{"formula": "K₂SnI₆", "sg": "P2₁/c", "xc": "r²SCAN", "mean distance from K to its 8 nearest neighbours [Å]": 3.718}